DFT results

With PBE+U, we obtain for hexagonal EuCrAl3 (P6_3/mmc, No. 194) a cell length a of 6.448 Å and a lattice parameter c of 5.435 Å.

With PET-MAD-S 1.6 (machine-learned potential), we obtain for monoclinic Hg3Cd4SeTe6 (Cm, No. 8) a lowest zone-centre optic mode frequency (negative when imaginary) of 16.65 cm-1.

With HSE06@PBE, we obtain for monoclinic TaSbO5 (Pm, No. 6) a computed minimum direct band gap of 3.380 eV.

Experiment gives unstrained FeBr2 (hexagonal, P-3m1) an ordered moment of 4.4 μB (for Fe, neutron diffraction). Calculations on CdI2-type FeBr2 (P-3m1, No. 164) (at the lattice parameters of CoBr2) with rev-vdW-DF2 yield a density of states within about 0.2 eV of the Fermi energy of 0.942 states/eV per atom, a mean Fermi velocity ⟨vF⟩ of 1.231 10⁵ m/s, a spin polarization near the Fermi level of -100 % and a maximum local spin moment of 3.450 Bohr magnetons.

In the lab, unstrained BeO (P63mc) shows an electronic permittivity of 2.95 (square of refractive index). With DFT (r2SCAN), we obtain for beta-BeO ((001) biaxial strain, ε = -2%) a lowest zone-centre optic mode frequency (negative when imaginary) of 177.3 cm-1 and an average ε∞ of 2.881.

Calculations on cubic Nb6AlSb (Pm-3, No. 200) with DFT-PBEsol yield a computed electronic band gap of 0.00 eV.

Calculations on monoclinic ordered In0.375Al0.625N (Pm, No. 6) with DFT (r2SCAN) yield a volume of 12.2 Å^3/atom.

Calculations on trigonal Nb2TiO6 (P-3m1, No. 164) with DFT-PBEsol yield a density of states within about 0.2 eV of the Fermi energy of 0.958 states/eV per atom and a spin polarization near the Fermi level of 4.14 %.

With DFT-PBEsol, we obtain for YScO3 (R3c) a volume of 12.7 Å^3/atom.

Calculations on a 2D sheet of ordered InSe0.5S0.5 with MACE-MPA-0 (machine-learned potential) yield a lowest zone-centre optic mode frequency (negative when imaginary) of 66.14 cm-1.

With DFT-PBE, we obtain for Rh2Cu (I4/mcm) (+0.5% biaxial strain in the (100) plane) a total magnetic moment per atom of 0.59 μB/atom.

With RPBE, we obtain for tetragonal BaSrZr2O6 (P4/mmm, No. 123) a computed electronic band gap of 3.36 eV.

With PBEsol0, we obtain for 4H-Ge (P63/mmc) (-3% biaxial strain in the (10-10) plane) (remark: doubtful: the step to a band edge, which was taken from another method's bands, may not hold here) a computed electronic band gap of 0.26 eV.

With DFT (LDA), we obtain for monoclinic Hf2Ti5IrSi8 (Pm, No. 6) ((010) biaxial strain, ε∥ = +3.6%, ε⊥ = 0) a density of states within about 0.4 eV of the Fermi energy of 0.542 states/eV per atom.

With PBE+rVV10L, we obtain for trigonal Al2B4N3P3 (P3m1, No. 156) (remark: doubtful: the average over energy may be far from the value at the Fermi level itself, and can even change the other way) a density of states within about 0.4 eV of the Fermi energy of 0.284 states/eV per atom.

Calculations on rhombohedral AuScSSe (R3m, No. 160) with SevenNet-l3i5 (machine-learned potential) (remark: doubtful: it relaxed to a cell whose proportions differ from the given one's by over 8%) yield a lowest zone-centre optic mode frequency (negative when imaginary) of 60.04 cm-1.

With DFT-PBE, we obtain for chalcopyrite CuInSe2 (I-42d) (-2% uniaxial strain along [001]) a strain energy of 1.147 meV atom⁻¹.

Calculations on trigonal ordered Hf0.25Zr0.75N (P-3m1, No. 164) (under 12 GPa) with MACE-MPA-0 (machine-learned potential) yield a volume of 11.6 Å^3/atom.

Calculations on cubic VIrSi (F-43m, No. 216) with DFT (r2SCAN) yield an average electron effective mass of 0.38 mₑ.

With rev-vdW-DF2, we obtain for orthorhombic WMo2VO8 (Pmm2, No. 25) a ΔEf of -2.14 eV/atom.

Measurements on CoFe (Pm-3m) find an ordered moment of 3 μB (CuZn type, for Fe, ordered state). Calculations on CsCl-type CoFe with DFT-PBE yield a density of states within about 0.2 eV of the Fermi energy of 0.719 states/eV per atom, a mean Fermi velocity ⟨vF⟩ of 3.853 10⁵ m/s, a spin polarization near the Fermi level of -57.40 % and a maximum local spin moment of 2.785 Bohr magnetons.

Calculations on orthorhombic Pb2ZrTiO6 (Amm2, No. 38) with GW (G0W0@PBE) yield a computed electronic band gap of 2.82 eV.

Calculations on tetragonal Ba2Hf2N3H3 (P-4m2, No. 115) with PET-MAD-S 1.6 (machine-learned potential) yield a volume of 14.9 Å^3/atom.

With DFT-PBEsol, we obtain for trigonal ordered Mg0.5Zn0.5O (P3m1, No. 156) (under uniaxial strain of -2% in the [0001] direction) a volume of 11.8 Å^3/atom.